{"formula": "VFeOsAl intermetallic", "sg": "F-43m, cubic", "xc": "DFT (r2SCAN)", "density ρ [g cm⁻³]": 10.72, "energy relative to competing phases [meV/atom]": 29, "cohesive energy [eV per atom]": 5.68}
{"formula": "CaHg2 intermetallic", "sg": "P6/mmm, hexagonal", "xc": "DFT (r2SCAN)", "density ρ [g cm⁻³]": 9.69, "energy relative to competing phases [meV/atom]": -35, "cohesive energy [eV per atom]": 1.53, "electronic DOS g(EF) [per eV per atom]": 0.42}